{"compound": "Ga2Te3", "space_group": "I-4", "system": "Si on Ga's site", "method": "derived from HSE06, and from a hydrogen-like model (on r²SCAN+rVV10's band mass), and from the study of a defect (r²SCAN+rVV10, against HSE06's band edges)", "formation energy of ionised Si at the conduction-band bottom [eV]": 0.01}